We ran HSE06 hybrid DFT on ottemannite tin sesquisulfide and found that its n-type Fermi surface complexity factor N_v*K* from HSE06 is 8.8, its HSE06 conduction-band effective mass in the light-mass direction is 0.45 mₑ, its HSE06 electron effective mass along the heaviest direction is 2.21 mₑ, its smallest HSE06 direct gap between the first and second conduction bands near the band edge is 0.00 eV, its assured N_v*K* for electrons (HSE06) is 3.8 and its assured DOS mass m_d* for electrons from HSE06 is 1.62 mₑ.
We ran HSE06 hybrid DFT on BaAg2SiS4 (No. 121) and found that its n-type Fermi surface complexity factor N_v*K* from HSE06 is 1, its HSE06 conduction-band effective mass in the light-mass direction is 0.23 mₑ, its HSE06 electron effective mass along the heaviest direction is 0.37 mₑ, its smallest HSE06 direct gap between the first and second conduction bands near the band edge is 1.53 eV, its assured N_v*K* for electrons (HSE06) is 1 and its assured DOS mass m_d* for electrons from HSE06 is 0.26 mₑ.
When stannite Ag2CdGeSe4 (I-42m) is calculated with HSE06 hybrid DFT, the n-type Fermi surface complexity factor N_v*K* from HSE06 is 0.9, the HSE06 conduction-band effective mass in the light-mass direction is 0.11 mₑ, the HSE06 electron effective mass along the heaviest direction is 0.12 mₑ, the smallest HSE06 direct gap between the first and second conduction bands near the band edge is 2.13 eV, the assured N_v*K* for electrons (HSE06) is 0.9 and the assured DOS mass m_d* for electrons from HSE06 is 0.10 mₑ.
When strontium zinc oxide (No. 62) is calculated with HSE06 hybrid DFT, the n-type Fermi surface complexity factor N_v*K* from HSE06 is 1, the HSE06 conduction-band effective mass in the light-mass direction is 0.32 mₑ, the HSE06 electron effective mass along the heaviest direction is 0.39 mₑ, the smallest HSE06 direct gap between the first and second conduction bands near the band edge is 1.37 eV, the assured N_v*K* for electrons (HSE06) is 1 and the assured DOS mass m_d* for electrons from HSE06 is 0.35 mₑ.
We ran HSE06 hybrid DFT on ZnBeO2 (No. 33) and found that its n-type Fermi surface complexity factor N_v*K* from HSE06 is 1, its HSE06 conduction-band effective mass in the light-mass direction is 0.39 mₑ, its HSE06 electron effective mass along the heaviest direction is 0.44 mₑ, its assured N_v*K* for electrons (HSE06) is 1, its assured DOS mass m_d* for electrons from HSE06 is 0.40 mₑ and its minimum vertical separation between the two lowest conduction bands near the CBM (HSE06, up to 5 eV) is 3.53 eV.
When InGeSe (No. 166) is calculated with HSE06 hybrid DFT, the n-type Fermi surface complexity factor N_v*K* from HSE06 is 0.9, the HSE06 conduction-band effective mass in the light-mass direction is 0.08 mₑ, the HSE06 electron effective mass along the heaviest direction is 0.08 mₑ, the smallest HSE06 direct gap between the first and second conduction bands near the band edge is 0.87 eV, the assured N_v*K* for electrons (HSE06) is 0.9 and the assured DOS mass m_d* for electrons from HSE06 is 0.08 mₑ.